DFT results

InGaZnO4 in a low-density amorphous state at 4.75 g/cm³, O atom (bonded to 2 Ga and 1 Zn; 3.28 Å from the defect) at interstitial H (charge +1; as a hydroxyl; nearest metals Zn at 2.4 Å, Ga at 2.5 Å, Zn at 2.7 Å, Zn at 3.3 Å and Zn at 3.3 Å)
functional: HSE06 on r2SCAN geometries
remark: such values missed their lab check; a learned potential made the glass; includes a lasting rearrangement of the glass; the sign means little, as η is near 1
quadrupole coupling C_Q of ¹⁷O: -5.18 MHz